Simulation summary

[r²SCAN ΔSCF on r²SCAN+rVV10 geometries] (-111)-oriented monoclinic HfO2 after surface hydroxylation (2.3 × 10¹⁴ terminal and 2.3 × 10¹⁴ bridging OH groups/cm²), surface Hf atom (bonded to 6 O, and to N of the adsorbate; 1.8 Å below the adsorbate-free surface's top heavy atom) beside intact adsorbed trisilylamine, at a coverage of 0.76/nm² (remark: its lab check passed, but had no case like this; its calibration, in a metal, may not carry over; less sure for a transition metal in a compound): Hf 4f7/2 BE (vs. E_vac of the adsorbate-free surface, one-point calibration to experiment) = 21.35 eV
[HSE06 ΔSCF on r²SCAN+rVV10 geometries] amorphous SiO2 with 4.1 OH per nm², Hf atom (in C6H16HfN2; bonded to 2 N, and to 2 O of the surface) of the adsorbed product of the step O-H* + O-Hf(NEtMe)3* → (O)2Hf(NEtMe)2* + HNEtMe (earlier: Hf(NEtMe)4 binds at O-H and loses NEtMe as HNEtMe), coverage 0.69 per nm² (remark: its lab check passed, but had no case like this; one small patch, and a learned potential made the glass; the surface is metastable, as it has a lower form; its calibration, in a metal, may not carry over; the product may have lower forms; less sure for a transition metal in a compound): Hf 4f7/2 BE (vs. E_vac of the adsorbate-free surface, one-point calibration to experiment) = 21.53 eV